DFT results

Crystal; System; Theory; Remark; Result
bare Mo(110) surface; "triisobutylaluminium adsorbed on a full inhibitor layer of butanethiol (bound by BuSH → C4H9S* + ½ H2; 5.9 per nm²), 1.54 nm² supercell, gas pressure 10 Pa"; transition-state theory on rev-vdW-DF2//r²SCAN+rVV10; "not checked against measurements; with estimated vibrations"; log10 of the equilibrium fractional coverage by the intact molecule, ignoring reactions (250 °C) -10.3
TiN(111), with a full layer of O in the places of the next N, and H on one O in three, carrying the product of O-H* + CoCp2 → O-Co(C5H5)* + CpH; H2 adsorbed, 0.93 nm² supercell, gas pressure 10 Pa; transition-state theory on rev-vdW-DF2//r²SCAN+rVV10; "not checked against measurements; the precursor's own reaction is doubtful"; log10 of the equilibrium fractional coverage by the intact molecule, ignoring reactions (250 °C) -7.3
bare W(110); "SiH2I2 adsorbed on a full inhibitor layer of butanethiol (bound by BuSH → C4H9S* + ½ H2; 6.1 per nm²), less one molecule per cell,, 1.48 nm² cell, gas at 10 Pa"; transition-state theory on optB88-vdW//r²SCAN+rVV10; "not checked against measurements; the reference layer relaxed to a lower form; with estimated vibrations"; log10 of the equilibrium fractional coverage by the intact molecule, ignoring reactions (400 °C) -9.7
amorphous Si3N4 with 4.3 × 10¹⁴ F/cm² and 4.3 × 10¹⁴ NH/cm²; tricarbonyl(2,3-dimethylbutadiene)ruthenium adsorbed, 1.16 nm² supercell; optB88-vdW//r²SCAN+rVV10; "not checked against measurements; one patch of a glass that a learned potential made; the slab has a lower form"; molecular adsorption energy (negative if bound) -0.96 eV
(001)-oriented monoclinic HfO2 with an aminated surface of 3.8 NH2 bridges and 3.8 OH bridges per nm²; reaction O-H* + MoF6 → O-MoF5* + HF, 1.06 nm² supercell, gas pressure 10 Pa; transition-state theory on r²SCAN+rVV10; "this method missed its lab check on sticking probabilities; a lower path may exist; includes a surface proton's move; the slab has a lower form"; "Arrhenius activation energy of the reaction from the adsorbed state (250 °C) 0.84 eV; log10 of the prefactor of the reaction from the adsorbed state in s⁻¹ (250 °C) 13.2; log10 of the rate constant of the reaction from the adsorbed state in s⁻¹ (250 °C) 5.1"
bare Ru(0001) surface; "tris(acetylacetonato)ruthenium adsorbed on a full inhibitor layer of (dimethylamino)trimethylsilane (bound by SiMe3(NMe2) → SiC5H14N* + ½ H2; 1.9 per nm²), less one molecule per cell,, 1.57 nm² supercell"; transition-state theory on r²SCAN+rVV10; "not checked against measurements; with estimated vibrations"; "Arrhenius activation energy of molecular desorption (250 °C) 1.55 eV; log10 of the prefactor of molecular desorption in s⁻¹ (250 °C) 24.1; log10 of the rate constant of molecular desorption in s⁻¹ (150 °C) 5.6; log10 of the rate constant of molecular desorption in s⁻¹ (250 °C) 9.1; log10 of the rate constant of molecular desorption in s⁻¹ (350 °C) 11.5"
amorphous Al2O3 slab terminated by 7.2 F per nm²; reaction Mo(PhEt)2 → Mo(PhEt)* + PhEt (Mo(PhEt)2 = bis(ethylbenzene)molybdenum), 2.22 nm² supercell, gas pressure 10 Pa; transition-state theory on optB88-vdW//r²SCAN+rVV10; "r2SCAN+rVV10 missed its lab check on sticking probabilities; a higher saddle may lie on the way; a lower path may exist; a structure isn't fully relaxed; one patch of a glass that a learned potential made; the saddle covers only part of the step; the slab has a lower form"; "log10 of the net rate per site in s⁻¹, ignoring competing reactions (150 °C) -12.9; log10 of the net rate per site in s⁻¹, ignoring competing reactions (250 °C) -8.5; log10 of the net rate per site in s⁻¹, ignoring competing reactions (350 °C) -6.8; log10 of the net rate per site in s⁻¹, ignoring competing reactions (450 °C) -5.8"
a-SiO2 slab with 4.1 surface OH per nm²; "tricarbonyl(trimethylenemethane)ruthenium adsorbed on a full inhibitor layer of (dimethylamino)dimethyl(3,3,3-trifluoropropyl)silane (bound by SiMe2(C2H4CF3)(NMe2) + H* → SiC5H10F3* + C2H7N; 2.1 per nm²), 1.45 nm² supercell"; transition-state theory on rev-vdW-DF2//r²SCAN+rVV10; "not checked against measurements; one patch of a glass that a learned potential made; the slab has a lower form; with estimated vibrations"; log10 of the rate constant of molecular desorption in s⁻¹ (150 °C) 12.5
bare Cu(110); reaction RuO4 → RuO3* + O*, 1.08 nm² cell; r²SCAN+rVV10; -; "Ru-O distance at the transition state (a bond that the reaction breaks) 2.50 Å; lower bound on the transition state's imaginary frequency 42 cm-1; zero-point correction to the transition-state energy (relative to the separated reactants) -0.02 eV"
amorphous MoO3 with 4.1 OH per nm² (a model of molybdenum's native oxide); "reaction C4H12NOSi* + H2 → C4H13NOSi + H* at a full inhibitor layer of bis(dimethylamino)dimethylsilane (bound by SiMe2(NMe2)2 + H* → SiC4H12N* + C2H7N; 2.0 per nm²), 1.46 nm² cell, gas at 10 Pa"; transition-state theory on rev-vdW-DF2//r²SCAN+rVV10; "r2SCAN+rVV10 missed its lab check on layers' densities and losses; one patch of a glass that a learned potential made; with estimated vibrations"; "log10 of the net rate per site in s⁻¹, ignoring competing reactions (150 °C) -18.6; log10 of the net rate per site in s⁻¹, ignoring competing reactions (250 °C) -14.3; log10 of the net rate per site in s⁻¹, ignoring competing reactions (350 °C) -11.4; log10 of the net rate per site in s⁻¹, ignoring competing reactions (450 °C) -9.2"